First-principles data

PBEsol on HSE06 geometries predicts that Si on Al's site next to Si on Al's site in alpha-Al2O3 (R-3c) (charge +1, spin 1/2, about C1 symmetry, nucleus: Al with 6 O at 1.84 to 1.98 Å, 3.36 Å from the atom with the most spin) (remark: this charge is never the stable one; the isotropic part lacks core polarization) has a ²⁷Al Fermi contact coupling A_iso of 25.1 MHz and a ²⁷Al dipolar hyperfine coupling b (A_∥ = a_iso + 2b) of 1.15 MHz.